W adatom at a close-packed Al(100) step by GGA-PBEsol (remark: the same calculation in r2SCAN+rVV10 missed its lab check on barriers; the adatom is metastable, as it's lower once it enters or rearranges the surface; it may sink or react before it hops) → step-edge diffusion barrier (hopping along the step's foot) 0.449 eV
a single Ti adatom at a B step (with a triangular microfacet) of Pt(111) by RPBE (remark: the same calculation in r2SCAN+rVV10 missed its lab check on barriers; the adatom is metastable, as it's lower once it enters or rearranges the surface; the program warned about an electronic state) → step-edge diffusion barrier (hopping along the step's foot) 0.307 eV, downhill hopping barrier across the step, from the upper edge 0.717 eV, activation energy for step descent via the exchange mechanism, starting at the upper edge 0.075 eV, additional step-edge barrier for exchange descent, taken as descent saddle energy minus terrace saddle energy 0.016 eV
lone Ag adatom at a square-microfaceted A step on Ru(0001) by r2SCAN+rVV10 (remark: this method missed its lab check on barriers; the program warned about an electronic state; the slab's magnetism may be an artefact) → step-edge diffusion barrier (hopping along the step's foot) 0.295 eV
isolated Ni atom adsorbed at the B-type ledge of Zn(0001) (triangular microfacet geometry) by r2SCAN+rVV10 (remark: this method missed its lab check on barriers; a lower site may have been missed; the adatom is metastable, as it's lower once it enters or rearranges the surface) → step-edge diffusion barrier (hopping along the step's foot) 0.155 eV